First-principles data

Calculations on the band of the scissor of CH2 bonded to C and N (mixed with the antisymmetric deformation of CH3 bonded to C; one mode per cell) at the reacting site after the step O-H* + SiMe3(NEt2) → O-SiMe2(NEt2)* + CH4 on a-SiO2 terminated by OH at an areal density of 4.1 nm⁻² (1.5 nm² cell) with r²SCAN+rVV10 (remark: not checked against measurements; one small patch, and a learned potential made the glass; the product may have lower forms) yield an integrated IR absorption intensity per cell, polarised along the surface normal of 0.1 km/mol.
With rev-vdW-DF2, we obtain for the band of the rock of CH3 bonded to Si (mixed with the antisymmetric Si-C stretch of CH3 bonded to Si; bend of OH bonded to two Hf; the 2nd highest in wavenumber of 3 such; 2 modes per cell) at the reacting site after the step O-H* + SiMe3(NMe2) → O-SiMe3* + HNMe2 on a-HfO2 terminated by OH at an areal density of 6.7 nm⁻² (1.2 nm² cell) (remark: not checked against measurements; one small patch, and a learned potential made the glass; the product may have lower forms) an integrated IR absorption intensity per cell, polarised along the surface normal of 9.0 km/mol.
With rev-vdW-DF2, we obtain for the band of the rock of CH3 bonded to N (mixed with the antisymmetric N-C stretch of CH3 bonded to N; the 2nd highest in wavenumber of 4 such; 10 modes per cell) at the reacting site after the step Hf(NMe2)4 → Hf(NMe2)3* + NMe2* on bare Ru(0001) (1.0 nm² cell) (remark: not checked against measurements; the product may have lower forms) an integrated IR absorption intensity per cell, polarised along the surface normal of 2.2 km/mol.
With PBEsol, we obtain for the band of the antisymmetric C-H stretch of CH3 bonded to C (the highest in wavenumber of 3 such; one mode per cell) at the reacting site after the step ZnEt2 → ZnEt* + Et* on bare Mo(110) (1.1 nm² cell) (remark: not checked against measurements; the product may have lower forms) an integrated IR absorption intensity per cell, polarised along the surface normal of 0.1 km/mol.
Calculations on the band of the N-H stretch of hydrogen-bonded NH bonded to two Si (one mode per cell) at the reacting site before the step N-H* + Hf(NMe2)4 → N-Hf(NMe2)3* + HNMe2 on amorphous Si3N4 with 4.3 NH2 and 4.3 NH per nm² (1.2 nm² cell) with rev-vdW-DF2 (remark: not checked against measurements; one small patch, and a learned potential made the glass) yield an integrated IR absorption intensity per cell, polarised along the surface normal of 29 km/mol.
With r²SCAN+rVV10, we obtain for the band of the skeletal bend at CH bonded to two C and Hf (mixed with the bend of CH bonded to two C and Hf; skeletal bend at Hf bonded to five C, two N and two Si; the higher in wavenumber of 2 such; one mode per cell) at the reacting site after the step HfCp(NMe2)3 → Hf(C5H5)(NMe2)2* + NMe2* on clean silicon (100) surface with p(2×2) dimer buckling (1.2 nm² cell) (remark: not checked against measurements; the product may have lower forms) an integrated IR absorption intensity per cell, polarised along the surface normal of 0.3 km/mol.
With r²SCAN+rVV10, we obtain for the band of the bend of OH bonded to Ga and In (the 4th highest in wavenumber of 4 such; one mode per cell) at the reacting site before the step O-H* + MoO2Cl2 → O-MoO2Cl* + HCl on a-InGaZnO4 terminated by OH at an areal density of 6.9 nm⁻² (1.2 nm² cell) (remark: not checked against measurements; one small patch, and a learned potential made the glass; less sure, as it couples to atoms that were held) an integrated IR absorption intensity per cell, polarised along the surface normal of 19 km/mol.
Calculations on the band of the bend of OH bonded to two Al (the 3rd highest in wavenumber of 3 such; 2 modes per cell) at the reacting site before the step Ru(dmbd)(CO)3 → Ru(dmbd)(CO)2* + CO (dmbd = 2,3-dimethylbutadiene) on hydroxylated (0001) surface of α-Al2O3 at a bridging OH coverage of 15.3 nm⁻² (1.4 nm² cell) with rev-vdW-DF2 (remark: not checked against measurements; less sure, as it couples to atoms that were held) yield an integrated IR absorption intensity per cell, polarised along the surface normal of 5.9 km/mol.